Simulation summary

SevenNet-l3i5 (machine-learned potential) predicts that CaInMnF6 [P312] (remark: doubtful: it relaxed to a cell whose proportions differ from the given one's by over 8%; without LO-TO splitting) has a highest Γ-point phonon frequency of 364 1/cm.